First-principles data

At the r²SCAN level, the ZrMo2/GaN(0001) interface shows an interface energy of -1.33 J/m².
At the r²SCAN level, the VIr3/ZnO(0001) interface shows an interface energy of 1.69 J/m².